Calculated properties

ScGaAl2N4 (space group P3m1) was studied in PBEsol, where its C13 equals 113.3 GPa, its C33 equals 297.4 GPa, its C44 equals 60.35 GPa, its ν_H equals 0.307, its aggregate compressional wave velocity V_P equals 8.405 km s⁻¹ and its polycrystalline transverse sound velocity equals 4.434 km s⁻¹. Nb₂O₆Sr (space group C2/m, monoclinic) was studied in r2SCAN (remark: without LO-TO splitting), where its maximum zone-center phonon frequency (no LO-TO splitting) equals 858 1/cm. C₂Nb₄PSi (space group P-6m2, hexagonal) was studied in LDA, where its density of states within about 0.2 eV of the Fermi energy equals 0.348 states/eV per atom. NaLi2SeCl (space group I4mm) was studied in HSE06, where its computed band gap equals 3.4 eV. Within PET-OMat-S (machine-learned potential), BeZn4S3Te2 (space group R3m) (+1% biaxial strain in the (10-10) plane) (remark: without LO-TO splitting) is found to have a maximum zone-center phonon frequency (no LO-TO splitting) of 478 1/cm. AuCs₂H₆Sc (space group Cm, monoclinic) was studied in r2SCAN, where its E_f equals -0.3 eV atom⁻¹. Within Stillinger-Weber (force field), CdS₃SeZn₃ (space group Amm2, orthorhombic) is found to have a mean atomic volume of 22 Å3/atom. Within LDA, KLi₂NaSe₂ (space group P4mm, tetragonal) is found to have an optical absorption threshold at 10 per micron of 3.177 eV, a R(589 nm) of 18.75 %, an index of refraction at 589 nm of 2.525, an Im(ñ) at 589 nm of 0.067, an index of refraction at 193 nm of 1.755 and an Im(ñ) at 193 nm of 2.009.